Ag adatom on free-standing monolayer 2H-WS2 was studied in rev-vdW-DF2, where its most stable charge with Fermi level in mid gap equals 0.00 e.

the V-for-S substitution in freestanding monolayer 2H-MoS2 was studied in HSE06, where its most stable charge with Fermi level in mid gap equals 0.00 e, its highest stable charge equals 1 e and its lowest stable charge equals -1 e.

Within r²SCAN+rVV10, substitutional Ru–Se vacancy complex, with Ru at the W site, in freestanding monolayer 2H-WSe2 is found to have a most stable charge with Fermi level in mid gap of 0.00 e.